r2SCAN meta-GGA predicts that trigonal La6CoSn2S14 in P3, trigonal has a calculated direct band gap of 1.40 eV and a calculated SOC-corrected band gap of 1.40 eV.

HSE06 hybrid DFT gives C10H18F6N4Si in P21/c a calculated direct band gap of 5.86 eV and a calculated SOC-corrected band gap of 5.81 eV.

HSE06 hybrid DFT predicts that monoclinic TlGa2UBr8 in P2/m, monoclinic has a calculated direct band gap of 0.83 eV.

HSE06 hybrid DFT predicts that triclinic TlMn3S5 in P-1, triclinic has a calculated direct band gap of 0.49 eV.

HSE06 hybrid DFT gives monoclinic AgUBr5 in C2/c, monoclinic a calculated direct band gap of 3.01 eV.

HSE06 hybrid DFT gives monoclinic RbTlO in C2/m, monoclinic a calculated direct band gap of 2.59 eV, a calculated SOC-corrected band gap of 1.95 eV and a calculated lowest direct bandgap including spin-orbit interaction of 2.59 eV.

HSE06 hybrid DFT gives monoclinic K4PtO4 in C2/m, monoclinic a calculated direct band gap of 1.52 eV.

HSE06 hybrid DFT gives MgHg2Te3 in Cmc21 a calculated direct band gap of 1.12 eV, a calculated SOC-corrected band gap of 0.83 eV and a calculated lowest direct bandgap including spin-orbit interaction of 0.83 eV.

HSE06 hybrid DFT predicts that orthorhombic AgPd2F11 in Ibam, orthorhombic has a calculated direct band gap of 0.99 eV, a calculated SOC-corrected band gap of 0.96 eV and a calculated lowest direct bandgap including spin-orbit interaction of 0.96 eV.

HSE06 hybrid DFT gives monoclinic GaHfF5 in C2/c, monoclinic a calculated direct band gap of 5.25 eV, a calculated SOC-corrected band gap of 5.20 eV and a calculated lowest direct bandgap including spin-orbit interaction of 5.23 eV.

HSE06 hybrid DFT gives Li6RuN4 in P42/nmc a calculated direct band gap of 1.48 eV.

HSE06 hybrid DFT predicts that monoclinic KGaI4 in P2_1/c, monoclinic has a calculated direct band gap of 3.64 eV, a calculated SOC-corrected band gap of 3.32 eV and a calculated lowest direct bandgap including spin-orbit interaction of 3.42 eV.

HSE06 hybrid DFT gives rhombohedral PbBi2Te2Se2 in R-3m, rhombohedral a calculated direct band gap of 0.73 eV, a calculated SOC-corrected band gap of 0.13 eV and a calculated lowest direct bandgap including spin-orbit interaction of 0.13 eV.

HSE06 hybrid DFT predicts that triclinic Re2OBr8 in P-1, triclinic has a calculated direct band gap of 0.91 eV.

HSE06 hybrid DFT predicts that monoclinic CsC4O2N2H3S in C2/m, monoclinic has a calculated direct band gap of 4.17 eV and a calculated SOC-corrected band gap of 4.14 eV.

HSE06 hybrid DFT predicts that monoclinic BaAgAsSe3 in C2/m, monoclinic has a calculated direct band gap of 1.55 eV and a calculated SOC-corrected band gap of 1.33 eV.